DFT results

| Compound | System | Method | Remark | Electron affinity (EA) [eV] |
|---|---|---|---|---|
| PbSe | 2D form, bilayer, 180° twist, Pb on top of Pb | HSE06@PBE | doubtful | 5.56 |
| WSSe | 2D form, bilayer, parallel stacking, Se over W | hybrid DFT (HSE06) | doubtful | 4.53 |
| ordered In0.5Ga0.5Se | 2D form, bilayer, one layer rotated by 180°, Se directly above In | HSEsol | doubtful | 4.47 |
| GeC | 2D form, bilayer, one layer rotated by 180°, C at the hollow site | DFT (LDA) | - | 4.24 |
| GaSe | 2D form | revPBE+D3(BJ) | - | 3.68 |
| WSe2 | sheet | DFT (LDA) | - | 3.68 |
| PtSe2 | 2D form, bilayer, parallel stacking, Se over Se | PW91 | - | 4.56 |
| MoTe2 | 2D form | DFT (LDA) | - | 3.97 |
| ZrS2 | 2D form | DFT (LDA) | - | 5.54 |
| Y2Te2Se | sheet, two layers, turned 180°, Te over Te | revPBE+D3(BJ)-ATM | - | 4.94 |
| PtO2 | 2D form, bilayer, 180° twist, O on top of O | HSE06@PBE | - | 5.04 |
| MoSe2 | 2D form, bilayer, parallel stacking, Se over Se | PBE+D3(BJ) | - | 3.87 |